Simulation summary

Q: What does PBEsol+D3(BJ)-ATM give for Na$_{4}$SiGeO$_{6}$ [Cm] (at 3 GPa)?
A: The average volume per atom is 12.5 Å³/atom.

Task: estimate the DFT-PBEsol result for titanium chromium nitride (Ti$_{7}$CrN$_{8}$) [P-3m1].
Answer: formation energy -1.58 eV atom⁻¹